Calculated properties

Calculations on Sr2MnAsO6 (I4/m) with r²SCAN+U yield a shear modulus of 89.1 GPa, a Young's modulus of 225 GPa, a Poisson ratio of 0.26, a density of 5.80 g/cm³, a hydrostatic bulk modulus of 153 GPa and a universal anisotropy index of 0.49.
With r2SCAN, we obtain for intermetallic TaRu5 (P-62m) a mean Bader charge (Ta) of 1.36 e and a mean Bader charge (Ru) of -0.27 e.
Calculations on intermetallic Ba2InSn6 (P-3m1) with r2SCAN yield an elastic constant (C11) of 59.5 GPa, an elastic constant (C12) of 31.9 GPa, an elastic constant (C13) of 25.9 GPa, an elastic constant (C33) of 67.7 GPa, an elastic constant (C44) of 19.1 GPa and an elastic constant (C14) of -0.8 GPa.
Calculations on intermetallic LaY2Cu6 (P6/mmm) with r2SCAN yield a shear modulus of 18.5 GPa, a Young's modulus of 51.5 GPa, a Poisson ratio of 0.39, a density of 6.79 g/cm³, a hydrostatic bulk modulus of 76.6 GPa and a universal anisotropy index of 0.42.
Calculations on Sr2GdCu2GaO7 (Ima2) with r2SCAN yield a formation energy of -2.34 eV/atom.
With r²SCAN shifted to the HSE06 gap, we obtain for K2ZnPu3O12 (potassium zinc plutonium oxide) (P-1) a refractive index at 589 nm (at 32° from b) of 2.16, a refractive index at 589 nm (at 51° from c) of 2.21 and a refractive index at 589 nm (at 47° from a) of 2.36.
With r2SCAN, we obtain for Sr2AgZn (P21/m) a colour CIELAB (L*) of 85, a colour CIELAB (a*) of 0.00, a colour CIELAB (b*) of 8 and a colour CIELAB (C*) of 8.
With r2SCAN, we obtain for KBeCmF6 (P21/m) a formation energy of -3.78 eV/atom.